Calculated properties

rhodium aluminide (space group Pm-3m, #221), randomly placed Cl atoms on Rh sites, 2.8 defects per 100 lattice sites, i.e. 6% of the Rh sublattice by DFT (PBEsol) (remark: many defects may have changed form on relaxing) => smallest nearest-neighbour separation between chlorine atoms 2.70 Å, minimum Cl–Rh nearest-neighbor distance 2.43 Å, minimum Cl–Al nearest-neighbor distance 2.29 Å, smallest nearest-neighbour separation between rhodium atoms 2.89 Å, minimum Rh–Al nearest-neighbor distance 2.42 Å, smallest nearest-neighbour separation between aluminum atoms 2.75 Å